## ordered In2.5Ga0.5S4 (I-4)
r²SCAN results
remark: without LO-TO splitting
highest phonon wavenumber at q = 0 (without LO–TO splitting): 320 cm-1

## niobium monoboride (Pnma)
PET-OMAD-S (machine-learned potential) results
remark: without LO-TO splitting
highest phonon wavenumber at q = 0 (without LO–TO splitting): 610 cm-1

## Cu2GaBS4 (I-4), +3% uniaxial strain along [100]
GGA-PBEsol results
remark: without LO-TO splitting
highest phonon wavenumber at q = 0 (without LO–TO splitting): 609 cm-1

## HfNbTi2N2 (Pm)
PET-MAD-S 1.6 (machine-learned potential) results
remark: without LO-TO splitting
highest phonon wavenumber at q = 0 (without LO–TO splitting): 574 cm-1

## Fr2AsIBr4 (I4mm)
PET-MAD-S 1.6 (machine-learned potential) results
remark: without LO-TO splitting
highest phonon wavenumber at q = 0 (without LO–TO splitting): 222 cm-1

## dimagnesium tricarbide (C2/m)
HSE results
remark: without LO-TO splitting
highest phonon wavenumber at q = 0 (without LO–TO splitting): 1745 cm-1

## Ti2CuGe (P4/mmm)
optPBE-vdW results
remark: without LO-TO splitting
highest phonon wavenumber at q = 0 (without LO–TO splitting): 305 cm-1

## LuAl2N3 (Imm2)
HSEsol results
remark: without LO-TO splitting
highest phonon wavenumber at q = 0 (without LO–TO splitting): 716 cm-1